Simulation summary

compound & space group & case & theory & remark & result \\
\hline
the reaction CH3N* → CH2N* + H* on Al/Ir-terminated IrAl(110) & - & - & RPBE//rev-vdW-DF2 & not checked against measurements & reaction energy for separately adsorbed reactants and products -0.16 eV \\
H2O(ads) on HfSi(210) (Si-term., b < c < a) & - & - & optB88-vdW//rev-vdW-DF2 & the same calculation in rev-vdW-DF2 missed its lab check on binding energies & Gibbs adsorption energy within the harmonic approximation at 200 °C and 10 Pa 0.12 eV; Gibbs adsorption energy within the harmonic approximation at 300 °C and 10 Pa 0.33 eV; Gibbs adsorption energy within the harmonic approximation at 400 °C and 10 Pa 0.55 eV \\
a-In–Ga–Zn–O with cation ratio In:Ga:Zn = 3:2:1 & - & O atom (neighbours Ga at 1.81 Å (which has 4 O), In at 2.14 Å (6 O), In at 2.16 Å (4 O); 2.74 Å from the defect) at an O vacancy holding two H (charge 0; as two H on metals; the missing O was bonded to 2 In, 1 Ga and 1 Zn; nearest metals Zn at 1.9 Å, Ga at 2.1 Å, In at 2.5 Å, In at 3.1 Å and In at 3.6 Å) & r2SCAN meta-GGA & such values missed their lab check; a learned potential made the glass & electric quadrupole coupling constant C_Q of the O-17 nucleus 4.75 MHz; EFG asymmetry parameter η 0.39 \\
gaseous Co(NH2NH)Cp & - & - & ωB97X-D3(BJ) & - & dipole moment μ 3.24 D \\
Si4O5N2/Si(001) & - & Si dangling bond (backed by three Si, a centre of the Pb family) near the interface, 0.9 Å into the Si from interface 1, total charge 0, reaction: Si-H + HF → Si-F + H2 & HISS + transition-state theory with a kT/h prefactor & one path at one site in one model; not checked against measurements & log10 of the reverse-reaction rate per second with zero-point vibrational energy correction, 125 °C -13.4; log10 of the reverse-reaction rate per second with zero-point vibrational energy correction, 400 °C -2.4 \\
t-phase Hf0.5Zr0.5O2 (P42/nmc) with 6.25% Al (cation-site basis) and 1.56% compensating O vacancies (O-site basis) & - & on a (111) polar-phase template at +1% epitaxial strain, in its own energetically favored orientation, one Hf15Zr15Al2O63 quasirandom configuration & DFT-LDA & the same calculation in r2SCAN+rVV10 missed its lab check; the tetragonal cell is distorted, and is tetragonal only on average & ⟨ε^S⟩, static relative permittivity 41.9; clamped out-of-plane static dielectric constant, with the fourfold axis tilted about 55° from the normal 37.9; lowest principal static κ at fixed strain 19.6; intermediate principal clamped static permittivity ε^S 51.6; maximum principal value of the clamped static dielectric tensor (constant strain) 54.4 \\
amorphous Ga2O3 & - & O atom (bonded to 3 Ga; to 2 Ga without the defect; 2.41 Å from the defect) at interstitial H (charge -1; as H on metal; nearest metals Ga at 1.6 Å, Ga at 2.0 Å, Ga at 2.7 Å, Ga at 2.8 Å and Ga at 3.2 Å) & r2SCAN meta-GGA & not checked against measurements; a learned potential made the glass; usually not the lowest form at this charge; without the cell's charged background, about 0.2 eV higher per unit of positive charge; with the core hole its sign may differ & initial-state oxygen 1s core-electron binding energy minus its mean value in the film without defects -0.75 eV; initial-state oxygen 1s core-electron binding energy minus that of the same atom without the defect 0.33 eV \\
Cu2 supported on H-capped Si(111), with a single H atom per top-layer Si atom & - & energetically preferred flat adsorption geometry & r2SCAN+rVV10 & - & minimum Cu–Cu distance within the cluster 2.23 Å; shortest interatomic distance to H in the surface 1.62 Å; net Bader charge of the cluster -0.04 e; μ_spin(cluster), Hirshfeld 0.0 μ_B; cluster adhesion energy referenced to the unrelaxed gas-phase cluster in its supported shape (positive means bound) 1.89 eV \\
Al & Fm-3m & randomly placed interstitial B atoms, 5.8 per 100 lattice sites & r2SCAN on PBEsol geometries & - & DOS at E_F 0.37 states/(eV atom) \\
tantalum disilicide & #180 & Ru_Ta & optB86b-vdW on r2SCAN geometries & not checked against measurements & solution energy of Ru relative to bulk Ru and bulk Ta 0.74 eV \\
gas-phase ion-pair formation e⁻ + HfCp2(OMe) → HfCp2⁺ + OCH3⁻ + e⁻ & - & - & r2SCAN-D4//ωB97X-D3(BJ) & not checked against measurements & thermochemical onset at 0 K 8.88 eV \\
adsorbed SiH2I on Si-terminated CoSi2(111) & - & - & rev-vdW-DF2 & - & shortest Si–Co bond length between adsorbate and surface 2.33 Å; minimum Si-Si bond length between adsorbate and surface 2.79 Å; intra-adsorbate Si–H bond length 1.50 Å; intra-adsorbate Si–I bond length 2.55 Å \\
an isolated pair of neutral Kr and Zr atoms & - & lowest electronic state found, relative to the separate atoms & scalar-relativistic PBE0 & not checked against measurements & E_int at R = 0.7 Å 707.5 eV; E_int at R = 0.8 Å 446.3 eV; E_int at R = 0.9 Å 292.9 eV; E_int at R = 1 Å 195.6 eV; E_int at R = 1.1 Å 132.7 eV; E_int at R = 1.2 Å 91.06 eV \\
hafnium adatom on free-standing single-layer 1T-SnS2 & - & - & HSE06 hybrid DFT & such values missed their lab check & ε(+2/+1) − E_v 1.34 eV; E_c − ε(+2/+1) 1.18 eV; Fermi-level position of the +2/+1 charge-state transition, with the vacuum level as zero -6.10 eV \\
amorphous Ga-Zn-O with Ga:Zn = 2:1 & - & O atom (bonded to 3 Ga; 2.75 Å from the defect) at interstitial H (charge -1; as a hydroxyl; nearest metals Ga at 2.4 Å, Zn at 2.4 Å, Ga at 2.7 Å, Ga at 2.9 Å and Ga at 2.9 Å) & HSE06 on r2SCAN geometries & such values missed their lab check; a learned potential made the glass; metals trap two of the electrons, and in HSE06 such forms are almost never as stable as charge +1; includes a lasting rearrangement of the glass & electric quadrupole coupling constant C_Q of the O-17 nucleus 4.98 MHz \\
reaction Ru(CH2CHCHCH2)(PhEt)* → Ru(CH2CHCHCH)(PhEt)* + H* on Ru(10-11) & - & PhEt: ethylbenzene & r2SCAN+rVV10//rev-vdW-DF2 & the same calculation in rev-vdW-DF2 missed its lab check; the barrier may be far too high, as the path may not begin at the reactant's lowest pose & intrinsic activation energy of the surface step, from the adsorbed reactant 0.89 eV; apparent activation energy relative to the gas-phase reactant -4.79 eV \\
free-standing (-101) slab of monoclinic (P21/c) ZrO2 with 7 cation layers & - & uncovered surfaces & r2SCAN+rVV10 & not checked against measurements & ⟨d_bond⟩ in cation layer 1 from the surface (both faces averaged) 2.044 Å; ⟨d_bond⟩ in cation layer 2 from the surface (both faces averaged) 2.140 Å; ⟨d_bond⟩ in cation layer 3 from the surface (both faces averaged) 2.163 Å; ⟨d_bond⟩ in cation layer 4 from the surface (both faces averaged) 2.141 Å \\
V_O in a-In-Ga-Zn-O (In:Ga:Zn = 5:1:6) & - & mean over samples, E_F = E_c, versus ½O2 & DD-PBE0 & a learned potential made the glass; not checked against measurements & lowest defect formation energy over all sites, charge state +2 2.34 eV; lowest defect formation energy over all sites, charge state 0 2.49 eV \\
single In atom adsorbed on a suspended h-BN monolayer & - & - & dielectric-dependent range-separated hybrid r2SCAN & a further charge may be stable & ground-state charge for electron chemical potential at midgap 0.00 e; highest accessible stable charge state q 1 e; lowest stable charge state -1 e \\
interstitial oxygen near the interface between amorphous HfO2 and the underlying amorphous In3GaZn2O8 & - & 5.9 Å from interface 1 in a-HfO2, coordinated by 2 Hf and 1 O in the +2 charge state and by 3 Hf in the -2 charge state & r2SCAN meta-GGA & one site in one model; a metastable level in HSE06; the glass itself may hold the carrier; the same calculation in HSE06 missed its lab check & thermodynamic charge-state transition energy (0/-1) measured from the valence band top of amorphous In3GaZn2O8 0.70 eV \\
adsorbed cyclo-CCH(O)CCHCHCH on the (111) surface of molybdenum & - & - & rev-vdW-DF2 & this method missed its lab check & formation energy w.r.t. H2O(g) + CH4(g) + H2(g) 4.97 eV \\
amorphous InGaZnO4 generated with a cooling rate of 3 K/ps & - & O atom (bonded to 1 Ga and 2 Zn; 3.63 Å from the defect) at interstitial H (charge -1; as a hydroxyl; nearest metals Ga at 2.4 Å, In at 2.4 Å, Zn at 2.4 Å, In at 2.7 Å and Ga at 3.4 Å) & r2SCAN meta-GGA & such values missed their lab check; a learned potential made the glass; metals trap two of the electrons, and in HSE06 such forms are almost never as stable as charge +1; includes a lasting rearrangement of the glass & electric quadrupole coupling constant C_Q of the O-17 nucleus 3.05 MHz; EFG asymmetry parameter η 0.49 \\
8-formula-unit cell of brookite TiO2 with 4 Ge substituted for Ti & - & single stress-free SQS cell, P1 & HSE06 on r2SCAN+rVV10 geometries & not checked against measurements; the brookite cell's phonons weren't tested & calculated band gap 4.2 eV \\
hydrolytic cleavage of the Ge-Ge bond of Ge(OH)3-GeH3 in liquid water (cluster model for Ge) & - & 3 additional explicit water molecules, pure water, associative mechanism & ωB97M-V/SMD//B3LYP-D4 & this method missed its lab check & relative electronic energy of the product complex (separated reactants set to zero) -25.0 kJ mol⁻¹ \\
silicon nitride & - & knocked-on silicon atom, β-Si3N4 type, single 22.6 eV recoil event from a site 4-fold coordinated by N, 182-atom simulation cell at 0 K, initial velocity ≈3° from one atom-to-neighbor bond vector, 3° from head-on with a bonded atom and 90° from the c-axis, N lying 1.7 Å along the initial line of flight and 0.1 Å off it & HSE06 on r2SCAN geometries & not checked against measurements & excess energy of the relaxed damaged cell over the undamaged cell 9.29 eV \\
amorphous In-Ga-Zn oxide (In:Ga:Zn = 10:1:1) & - & In atom (bonded to 5 O; 3.27 Å from the defect) at interstitial H (charge -1; as H on metal; nearest metals In at 2.0 Å, In at 2.0 Å, In at 2.5 Å, In at 3.0 Å and Zn at 3.1 Å) & r2SCAN meta-GGA & such values missed their lab check, which had only other elements; a learned potential made the glass; usually not the lowest form at this charge; the sign means little, as η is near 1 & C_Q (e²qQ/h) of ¹¹⁵In 207 MHz; EFG asymmetry parameter η 0.94 \\
reaction MoI4(g) + 3 SiH3CH3(g) → MoSi2(s) + SiI4(g) + 9/2 H2(g) + 3 CH3(g) & - & - & CCSD(T) with measured sublimation enthalpies and rev-vdW-DF2's formation energy of the solid & - & enthalpy change of the reaction at 298 K 1.77 eV \\
arsenic triselenide & #12 & Ga_As, at the 4i position with 6 Se nearest neighbours at 2.68 Å on average & r2SCAN+rVV10 with HSE06 band edges & a charge may not be stable; a lower state may be missing; this method missed its lab check & ε(0/-2) − E_v 0.95 eV; E_c − ε(0/-2) 0.11 eV \\
amorphous HfO2 with 6.7 OH/nm² & - & reaction O-H* + Hf(MeCp)2Me(OMe) → O-Hf(MeCp)2(OMe)* + CH4 (Hf(MeCp)2Me(OMe) = methoxo(methyl)bis(methylcyclopentadienyl)hafnium) at a full inhibitor layer of trimethoxy(propyl)silane (bound by Si(nPr)(OMe)3 + H* → SiC5H13O2* + CH4O; 2.5 per nm²), surface cell area 1.19 nm², p = 10 Pa & transition-state theory on HSE06-D3(BJ)//r2SCAN+rVV10 & not checked against measurements; from a constrained structure, not a true saddle; one patch of a glass that a learned potential made; the final products' energy is unknown; with estimated vibrations & log10(r_net / s⁻¹) per site at 150 °C, competing reactions neglected -52.4; log10(r_net / s⁻¹) per site at 250 °C, competing reactions neglected -43.3; log10(r_net / s⁻¹) per site at 350 °C, competing reactions neglected -37.2 \\
dissociation of adsorbed Hf(NH)I2 into adsorbed HfNI2 and H on the Hf/N-terminated HfN(100) surface & - & - & r2SCAN+rVV10//rev-vdW-DF2 & the same calculation in rev-vdW-DF2 missed its lab check; the program warned about an electronic state; the barrier may be too low, as DFT didn't follow the whole path & intrinsic activation energy of the surface step, from the adsorbed reactant 1.00 eV \\
wurtzite AlN with 4.17% Mg and 2.08% V on the cation sublattice & - & cell and ions relaxed to zero stress, single Al45Mg2VN48 SQS cell & DFT-LDA & the same calculation in r2SCAN+rVV10 missed its lab check & ε∞ (E ⊥ c) 4.67; optical dielectric constant along the c-axis 4.97 \\
amorphous SiO2 with 4.1 OH/nm² & - & band of the antisymmetric Si-O stretch of O bonded to two Si (one mode per cell) at the reacting site after the step O-H* + SiMe3Cl → O-SiMe3* + HCl, in-plane cell area of 1.5 nm² & r2SCAN+rVV10 & one small patch, and a learned potential made the glass; the product may have lower forms & mean bond length ⟨r⟩ of the stretching bonds 1.616 Å; Cartesian force constant of the bonded pair projected onto the bond axis 27.0 eV/Å² \\